{"compound": "monoclinic Au", "space_group": "C2/m", "method": "HSE03", "remark": "doubtful", "average DOS within approximately ±0.4 eV of the Fermi level [states/eV per atom]": 0.210}